Computed values

When Ga3NPSb (11-20) in P3m1 (slab thickness = 3.7 Å) is calculated with HSE06, the calculated smallest direct gap is 2.560 eV.
We ran HSE06 on RaAgSF (100) in P4/nmm (slab thickness = 8.6 Å) and found that its electron affinity is 2.2 eV.
We ran PBEsol on FrInO2 (110) in I-42d (slab thickness = 6.7 Å) and found that its calculated band gap is 1.3 eV.
When Pd4Cu3Al2 in P-3m1 is calculated with PBEsol, the volume is 13 Å³/atom.
We ran sX-LDA on Ag2SiAs2 (110) in I-42d (slab thickness = 12.0 Å) and found that its calculated band gap is 1.3 eV.
In the lab, BaO6Cl2 (phase not stated) shows a formation enthalpy of -181.7 kcal/mol (298 K). We ran HSE06 on BaO6Cl2 in Fdd2 (remark: doubtful) and found that its formation energy is -0.8 eV/atom.
We ran PBEsol on the neutral Co_{Hf} defect (12-fold site) in Hf3Co4Ge4 in Immm (supercell of 33 atoms) and found that its mean outward shift of the defect site's first shell of neighbours is -0.052 Å and its largest shift of a host atom is 0.144 Å.
When a two-dimensional (2D) nanosheet of NbMoS4 in Pmmn (1-layer slab) is calculated with r2SCAN+D3(BJ), the density of states within about 0.2 eV of the Fermi level is 0.430 states/eV per atom.